Calculated properties

Task: estimate the r2SCAN+rVV10 result for an isolated slab with 10 metal-atom layers built from bulk ferroelectric Pca21 Hf$_{0.5}$Zr$_{0.5}$O$_{2}$ in the (111) orientation (polar axis c, Hf and Zr in alternate planes, bare) (remark: not checked against measurements).
Answer: ⟨d$_{M}$–O⟩ for μ_2-O at the negative polar surface 1.99 Å, average net Bader charge of O with 2 cation neighbors at the P− surface -1.25 e, ⟨d$_{M}$–O⟩ for μ_3-O at the negative polar surface 2.14 Å, average net Bader charge of O with 3 cation neighbors at the P− surface -1.34 e, ⟨d$_{M}$–O⟩ for μ_4-O at the negative polar surface 2.20 Å and average net Bader charge of O with 4 cation neighbors at the P− surface -1.33 e